Simulation summary

Crystal & Space group & System & Theory & Remark & Defect formation energy [eV] \\
\hline
Hf4SSe3Te4 & Pm & neutral Hf vacancy (site 1 of 4), 24-atom cell, from the pure elements & HSE06+D3(BJ) & doubtful: it includes the strain energy of another functional's geometry & 5.25 \\
orthorhombic Ti₅Te & Cmmm & neutral Ti vacancy (site 2 of 3), 36-atom host supercell, Ti-rich regime & DFT-r2SCAN & - & 1.90 \\